DFT results

Formula & Space group & System & Method & N↑ − N↓ in the atom's Voronoi cell [electrons] \\
\hline
diamond cubic Si & Fd-3m & interstitial Ti, charge +2, spin 1, about C3v symmetry, nucleus: Si with 4 Si at 2.34 to 2.42 Å and 1 Ti at 2.51 Å, 2.51 Å from the atom with the most spin & r2SCAN on HSE06 geometries & 0.056 \\